Simulation summary

InGa2N2As [Imm2] was studied in vdW-DF-cx, where its mean density of states in a window of roughly ±0.2 eV centred on EF equals 0.160 states/eV per atom.